First-principles data

Crystal & System & Method & Remark & Fermi level position above the Si0.75Ge0.25 VBM where the stable charge state changes between +2 and +1 [eV] \\
\hline
Si vacancy near the interface of nitrided SiO2 on Si0.75Ge0.25(110) strained to Si & depth in Si0.75Ge0.25 = 2.7 Å relative to interface 1, first-shell neighbours 2×Ge, 2×Si & HISS & one site in one model; one charge is only metastable; a nearby site is lower; a lower state of another sort isn't counted; includes a wider rearrangement of the stack; its rebonding leaves an atom further out short of a bond; not converged with the cell's size; the same calculation in HSE06 missed its lab check & -0.21 \\